molybdenum aluminum silicide (Mo2AlSi3) in P3_112, (2-1-11) face | DFT (r2SCAN) | specific surface energy 2.26 J/m²
LaSiO in R-3m, gap: own | r2SCAN, with independent particles | absorber thickness for OD = 3 at λ = 193 nm 63 nm | index of refraction of the film at 193 nm 1.82 | k_film(193 nm) 1.70
Al2S3 in Cc | DFT (r2SCAN) | theoretical direct gap Eg^dir 3.53 eV; vs experiment: Al2S3 (α, P61): band gap = 4.1 eV (300 K)
Ta-Ir compound TaIr in Pmma | DFT (r2SCAN) | density ρ 19.55 g/cc | E_compound − E_competing phases 10 meV per atom | cohesive energy 8.18 eV per atom | total DOS at the Fermi energy 0.71 per eV per atom
YAlO in P4/nmm | DFT (r2SCAN) | compression modulus 80 GPa
aluminum molybdenum fluoride (AlMoF6) in R32 | r2SCAN+U+rVV10 | theoretical bandgap 4.77 eV
CsAsTe(1 1 0) surface in P-42_1c | r2SCAN+rVV10 | IP 4.10 eV
monoclinic Ga2S3 in Cc, temperature: 300, bands: hse06, carriers: electrons, doping: 19 | perturbation theory (r2SCAN) | electronic relative permittivity εel provided to AMSET 5.5
lithium zinc gallium oxide (LiZnGaO3) in P2_1 | a calculation of effective masses (r2SCAN on HSE06's structure, without spin-orbit coupling) | DOS effective mass of electrons mde 0.35 m_0 | hole DOS mass 4.59 m_0 | direction-averaged hole mass 3.04 m_0 | closest approach in energy of the next band to the lowest conduction band in the vicinity of the CBM 4.09 eV | electron effective mass in the lightest direction 0.35 m_0 | m*e along the heaviest axis 0.37 m_0
IrPTe in Pbca | Boltzmann equation in r2SCAN | proportion of κL due to wave-like phonon tunnelling at room temperature (Boltzmann equation, r2SCAN) 0.48 % | lattice thermal conductivity anisotropy ratio κ_max/κ_min at room temperature (BTE, r2SCAN) 1.74 | minimum principal component of κph(300 K) from the BTE at the r²SCAN level 17.05 W m-1 K-1 | mean fractional phonon linewidth ⟨Γ/ω⟩ at room temperature from r²SCAN 0.2 % | mean κ_lat at room temperature obtained by solving the phonon Boltzmann equation with r2SCAN force constants 24.75 W m-1 K-1
Be3SiAs2Se2 in Pmc21, bands: hse06, direction: fastest, kelvin: 300, field: 100, length: 50 | ensemble Monte Carlo (on r2SCAN's valleys corrected by HSE06) | drift velocity of electrons in an electric field of 100 kV/cm 1.02 10⁷ cm/s | mean electron energy ⟨E⟩ (F = 100 kV/cm) 0.115 eV | average electron velocity over the first 50 nm at 100 kV/cm 0.98 10⁷ cm/s | MC-simulated electron mobility μn along the applied field 300 cm2/V·s
KAsP2O7 in P-1 | hybrid DFT (HSE06) | theoretical bandgap 6.48 eV